transition-state theory on rev-vdW-DF2//r2SCAN+rVV10 run on amorphous SiO2 with 4.1×10¹⁴ OH/cm², (cyclopentadienyl)tris(dimethylamido)hafnium adsorbed on a full inhibitor layer of trimethoxy(phenyl)silane (bound by SiPh(OMe)3 + H* → SiC8H11O2* + CH4O; 2.1 per nm²), 1.45 nm² surface unit cell (remark: not checked against measurements; one patch of a glass that a learned potential made; the slab has a lower form; with estimated vibrations) finished: log10 of the rate constant of molecular desorption in s⁻¹ (150 °C) = 12.3